Computed values

NpHO (R-3m) was studied in r2SCAN shifted to the HSE06 gap, where its calculated E_onset − E_g equals 0.06 eV, its direct absorption onset at α = 10 μm⁻¹ equals 1.98 eV, its direct optical absorption coefficient α at λ = 589 nm equals 21 per μm and its theoretical maximum power conversion efficiency of a 0.5 μm thick solar cell from direct absorption equals 23.6 %. Within r²SCAN, MnFe2Ni9 (P4/mmm) is found to have a net magnetic moment μ of 1.36 μB/atom. SrPdBi2 (Cmcm) was studied in r2SCAN+rVV10, where its g(E_F) equals 0.39 per eV per atom. Within r²SCAN, LaFeSi2 (R-3m) is found to have a ΔH_f of -0.54 eV/atom. Mg14ZrZn (P-6m2) was studied in r²SCAN, where its bandwidth of hyperbolic dispersion equals 0.00 eV and its average interband ε₂ between 800 and 2500 nm equals 75. Within r²SCAN, KH2C10O8S4 (P-1) is found to have an unscreened free-electron (Drude) plasma energy of 1.01 eV, a lowest principal unscreened plasma frequency of 0.02 eV, a lowest volume plasmon energy E_p of 0.86 eV, an interband absorption onset energy of 3.53 eV, an optical transparency window width ΔE above the plasmon of 2.67 eV and a solar absorptance α_s (opaque) of 86 %. EuAg4In8 (I4/mmm) was studied in r²SCAN, where its C11 equals 84.8 GPa, its C12 equals 55.0 GPa, its C13 equals 43.9 GPa, its C33 equals 87.4 GPa, its C44 equals 18.2 GPa and its C66 equals 20.2 GPa. Mg17Al11Si (Cm) was studied in r²SCAN, where its zz component of the Si electric-field-gradient tensor in its principal axis system equals 0.43 ×10²¹ V/m² and its asymmetry parameter of the electric field gradient at Si equals 0.69.